At the RPA@r2SCAN level, tetragonal MoRuSi [I4mm, No. 107] shows an enthalpy of formation of -0.33 eV per atom.

At the DFT-LDA level, hexagonal NaCuS [P63/mmc, No. 194] shows an enthalpy of formation of -0.75 eV per atom.

According to DFT (PBEsol), SC16 gallium(III) arsenide has an enthalpy of formation of -0.20 eV per atom. Experiment gives GaAs (zincblende, F-43m) a formation enthalpy of -74.1 kJ/mol (298.15 K).

At the DFT (r2SCAN) level, monoclinic ordered In0.5Ga0.5Y2Sb3 [Cm, No. 8] shows an enthalpy of formation of -0.70 eV per atom.

At the DFT-LDA level, AgCu5 [P-62m] shows an enthalpy of formation of 0.08 eV per atom.

According to DFT (r2SCAN), tetragonal La2RhAuC [P4/mmm, No. 123] has an enthalpy of formation of -0.66 eV per atom.

According to r2SCAN-L, Ru5Ni [P4/mmm] (remark: doubtful: it includes the strain energy of another functional's geometry) has an enthalpy of formation of 0.14 eV per atom.

At the vdW-DF-cx level, triclinic ordered MnAs1.5P2.5 [P1, No. 1] (remark: doubtful: it includes the strain energy of another functional's geometry) shows an enthalpy of formation of -0.21 eV per atom.

According to DFT (PBEsol), Ga4AlP4Sb [Imm2] has an enthalpy of formation of -0.33 eV per atom.

According to PET-OMat-S (machine-learned potential), monoclinic CsKAuP [P21/m, No. 11] has an enthalpy of formation of -0.48 eV per atom.

At the DFT (PBEsol) level, Sn2HfGeP4 [Cm] shows an enthalpy of formation of -0.04 eV per atom.

According to r2SCAN+D4, monoclinic Rb2Ra2SO2 [C2/m, No. 12] has an enthalpy of formation of -1.88 eV per atom.

According to MACE-MPA-0 (machine-learned potential), hexagonal Eu2PdCuP2 [P-6m2, No. 187] has an enthalpy of formation of -0.99 eV per atom.

At the LAK level, Rb2GeCl5Br [I4mm] (remark: doubtful: it includes the strain energy of another functional's geometry) shows an enthalpy of formation of -1.63 eV per atom.

At the DFT-LDA level, cubic Sr6ZrO8 [Fm-3m, No. 225] (remark: doubtful: it includes the strain energy of another functional's geometry) shows an enthalpy of formation of -3.27 eV per atom.

According to hybrid DFT (HSE06), rhombohedral NbTa2C2 [R-3m, No. 166] has an enthalpy of formation of -0.77 eV per atom.